Calculated properties

rutile GeO2 (P4_2/mnm), N_O–F_O, charge +1, spin 1/2, about C2v symmetry, nucleus: Ge with 4 O at 1.81 to 1.89 Å, 1 N at 1.89 Å and 1 F at 2.07 Å, 1.89 Å from the atom with the most spin, mean of 2 alike by DD-PBE0 on HSE06 geometries (remark: the isotropic part lacks core polarization) => ⁷³Ge isotropic HF parameter a 22.6 MHz, anisotropic ⁷³Ge hyperfine coupling constant b (A∥ = a + 2b) 0.48 MHz